Computed values

formula	case	theory	remark	kinetic energy of the reflected H [eV]	share of its energy that the reflected H keeps [%]	exit angle of the reflected H (from the normal) [degrees]	scattering angle of the reflected H (from its incident direction) [degrees]
bare (110) face of W	one impact of a neutral 25 eV H atom, incident along the normal, on a line that passes 0.87 Å from W at the top and 0.84 Å from W 2.1 Å below the top, slab at 0 K	r2SCAN molecular dynamics	not checked against measurements; one trajectory, not a mean; leaves out the loss to the electrons, which may be larger	22.91	91.6	51	129